Simulation summary

3R-MoSSe by HSE06@PBE => theoretical Eg^dir 2.220 eV
CuAu-ordered GaP0.5As0.5 [P-4m2, no. 115] by PBEsol (remark: without LO-TO splitting) => highest Γ-point phonon frequency 344 cm^-1
ordered Mg0.5Zn0.5O [P3m1, no. 156], (0001)-plane biaxial strain: +3% by PBE => static k value 8.6
Rb2TeBrF6 [Fm-3m, no. 225] by SevenNet-0 (machine-learned potential) (remark: without LO-TO splitting) => highest Γ-point phonon frequency 417 cm^-1